DFT results

Compound	Case	Method	Remark	E_TS relative to the separated reactants [eV]	Reaction barrier from the adsorbed state [eV]
a-Si3N4 slab terminated by NH2 (4.3 nm⁻²) and NH (4.3 nm⁻²)	reaction N-H* + MoO2Cl2 → N-MoO2Cl* + HCl at a full inhibitor layer of butylamine (bound by BuNH2 → C4H11N*; 1.7 per nm²), A = 1.16 nm² per cell	r2SCAN+rVV10	not checked against measurements; an unconfirmed saddle; its edge-sharing tetrahedra may be unusually reactive; one patch of a glass that a learned potential made; the slab has a lower form	-1.31	0.52